First-principles data

compound	symmetry	theory	remark	result
In2B2PAs3	Cm, no. 8	mBJ	-	hole mass (harmonic mean over directions) 0.230 m_e
Ba2Li2PAs	P-6m2, no. 187	r²SCAN	-	hole mass (harmonic mean over directions) 0.381 m_e
Mg2AgGaTe4 (magnesium silver gallium telluride)	I-42m, no. 121	DFT-LDA	-	hole mass (harmonic mean over directions) 0.285 m_e; shear modulus (Hill average) 14.66 GPa; Young's modulus (Hill average) 39.71 GPa; elastic constant C11 57.85 GPa; elastic constant C12 40.24 GPa
ZrK2TeO6	Fm-3m, no. 225	MGGAC	doubtful	hole mass (harmonic mean over directions) 1.474 m_e
Cu2GaBSe4	I-4	GGA-PBEsol	-	hole mass (harmonic mean over directions) 0.368 m_e; shear modulus (Hill average) 38.75 GPa; Young's modulus (Hill average) 100.6 GPa; highest zone-centre vibration of the computed cell 540.6 cm⁻¹; energy of mixing from CuGaSe2 and CuBSe2 in the I-42d structure 10.19 meV/atom; Poisson's ratio (Hill average) 0.298
Zn3MgS2Te2	Amm2, no. 38	mBJ	doubtful	hole mass (harmonic mean over directions) 0.433 m_e
YMgNO	Pmc21, no. 26	HSE	doubtful	hole mass (harmonic mean over directions) 0.550 m_e
CsLaSeTe	R3m	r²SCAN	-	hole mass (harmonic mean over directions) 0.632 m_e